Calculated properties

Crystal	Case	Method	Remark	Thermochemical threshold at 0 K [eV]
dissociative attachment process e + GeCl₂ → Cl⁻ + GeCl in the gas phase	-	PBE0-D3(BJ)//ωB97X-D3(BJ)	not checked against measurements	0.55
gas-phase dissociative ionization e⁻ + IrCp(C2H4)(CO) → IrCp(CO) + C2H4⁺ + 2 e⁻	-	r2SCAN-D4//ωB97X-D3(BJ)	not checked against measurements; a ground state's spin is unsure	12.79
gas-phase ion-pair formation e⁻ + Ga(NEt2) → Ga⁻ + NEt2⁺ (rearranged) + e⁻	-	CCSD(T)//ωB97X-D3(BJ)	not checked against measurements; an atom's spin-orbit lowering may be too small	8.03
gas-phase dissociative electron attachment e⁻ + Al(nPr)Cl → AlCl⁻ + nPr	-	PBE0-D3(BJ)//ωB97X-D3(BJ)	not checked against measurements	1.10
gas-phase dissociative electron attachment e⁻ + Ir(hfac)(C2H4)2 → Ir(C2H4)2 + hfac⁻	hfac: hexafluoroacetylacetonato	ωB97M-V//ωB97X-D3(BJ)	not checked against measurements	0.00
the gas-phase ion-pair formation e⁻ + NbO(OH)2 → Nb(OH)2⁺ + O⁻ + e⁻	-	CCSD(T)//ωB97X-D3(BJ)	not checked against measurements; some of this molecule's thresholds have a large triples correction	13.15
process MoBr₅(g) + e⁻ → MoBr₄(g) + Br⁺(g) + 2e⁻	-	r2SCAN-D4//ωB97X-D3(BJ)	not checked against measurements	13.23
electron-induced heterolytic dissociation ZrCl₄(CO) → ZrCl₄⁻ + CO⁺ in the gas phase	-	ωB97M-V//ωB97X-D3(BJ)	not checked against measurements	12.75
gas-phase dissociative electron attachment e⁻ + GaMe2(nPr) → GaMe2 + nPr⁻	-	r2SCAN-D4//ωB97X-D3(BJ)	not checked against measurements	3.00
the gas-phase dissociative ionization e⁻ + Mo(acac) → Mo⁺ + acac + 2 e⁻	acac: acetylacetonato	r2SCAN-D4//ωB97X-D3(BJ)	not checked against measurements; a ground state's spin is unsure	10.53
process CF₂ClCF₂Cl(g) + e⁻ → CF₂ClCF₂(g) + Cl⁺(g) + 2e⁻	parent molecule: 1,2-dichlorotetrafluoroethane	B2GP-PLYP-D3(BJ)//ωB97X-D3(BJ)	this method's mean absolute error is over its lab check's limit	16.33
dissociative attachment process e + TaOI₂ → O⁻ + TaI₂ in the gas phase	-	CCSD(T)//ωB97X-D3(BJ)	not checked against measurements; a ground state's spin is unsure	6.81
the gas-phase ion-pair formation e⁻ + P(OH)3 → P(OH)2⁺ + OH⁻ + e⁻	-	ωB97M-V//ωB97X-D3(BJ)	not checked against measurements	9.82
gas-phase dissociative electron attachment e⁻ + Se(vinyl)Cl → Se(vinyl) + Cl⁻	-	B2GP-PLYP-D3(BJ)//ωB97X-D3(BJ)	not checked against measurements	-1.02
gas-phase ion-pair formation e⁻ + ZnEt(OSiMe3) → Zn(OSiMe3)⁻ + C2H5⁺ + e⁻	-	PBE0-D3(BJ)//ωB97X-D3(BJ)	not checked against measurements	9.19
gas-phase ion-pair formation e⁻ + BMe(OMe) → BMe⁺ + OCH3⁻ + e⁻	-	PBE0-D3(BJ)//ωB97X-D3(BJ)	not checked against measurements	11.96
process ZnHF(g) + e⁻ → ZnF(g) + H⁺(g) + 2e⁻	-	PBE0-D3(BJ)//ωB97X-D3(BJ)	not checked against measurements	16.95
electron-attachment-induced fragmentation of gaseous Al(SiH₃) into SiH₃⁻ and a neutral aluminum atom	-	PBE0-D3(BJ)//ωB97X-D3(BJ)	not checked against measurements	1.04
dissociative electron attachment to gas-phase PH(NH₂) producing PH⁻ and NH₂	-	PBE0-D3(BJ)//ωB97X-D3(BJ)	not checked against measurements; a structure keeps a stray imaginary mode	2.33
gas-phase ion-pair formation e⁻ + InF3(PMe3) → InF2(PMe3)⁺ + F⁻ + e⁻	-	r2SCAN-D4//ωB97X-D3(BJ)	not checked against measurements	8.11
the gas-phase dissociative electron attachment e⁻ + ReBr2 → ReBr + Br⁻	-	B2GP-PLYP-D3(BJ)//ωB97X-D3(BJ)	not checked against measurements; a ground state's spin is unsure	0.93
GaFI⁻ formation by electron attachment to gas-phase GaF₂I with loss of a neutral fluorine atom	-	CCSD(T)//ωB97X-D3(BJ)	not checked against measurements	2.09
gas-phase dissociative ionization e⁻ + AlMeF2 → AlMeF + F⁺ + 2 e⁻	-	PBE0-D3(BJ)//ωB97X-D3(BJ)	not checked against measurements	23.97
gas-phase dissociative electron attachment e⁻ + RhMeF → RhMe + F⁻	-	PBE0-D3(BJ)//ωB97X-D3(BJ)	not checked against measurements; a ground state's spin is unsure	0.50
gas-phase ion-pair formation e⁻ + InMe2F → InMe2⁺ + F⁻ + e⁻	-	PBE0-D3(BJ)//ωB97X-D3(BJ)	not checked against measurements	7.65
the gas-phase dissociative ionization e⁻ + SiF(NH2)2 → Si(NH2)2 + F⁺ + 2 e⁻	-	ωB97M-V//ωB97X-D3(BJ)	not checked against measurements	21.82
process MoOClI(g) + e⁻ → MoOI(g) + Cl⁺(g) + 2e⁻	-	CCSD(T)//ωB97X-D3(BJ)	not checked against measurements; some of this molecule's thresholds have a large triples correction	17.31
gas-phase dissociative ionization e⁻ + GaMe(OAc) → GaMe⁺ + OAc + 2 e⁻	-	r2SCAN-D4//ωB97X-D3(BJ)	not checked against measurements	10.74
gas-phase dissociative ionization e⁻ + AlCpH2 → AlH2⁺ + Cp + 2 e⁻	-	ωB97M-V//ωB97X-D3(BJ)	not checked against measurements	10.47
dissociative electron attachment to gas-phase CoH(CO)₂ producing CoH(CO)⁻ and CO	-	PBE0-D3(BJ)//ωB97X-D3(BJ)	not checked against measurements; the double hybrid and the other functionals disagree	-0.07
gas-phase dissociative electron attachment e⁻ + C6H5Cl → C6H4Cl⁻ (SMILES Clc1[c]cccc1) + H	parent molecule: chlorobenzene	B2GP-PLYP-D3(BJ)//ωB97X-D3(BJ)	not checked against measurements	3.14
gas-phase ion-pair formation e⁻ + GaBr3(py) → GaBr3⁻ + pyridine⁺ + e⁻	py: pyridine	ωB97M-V//ωB97X-D3(BJ)	not checked against measurements	8.49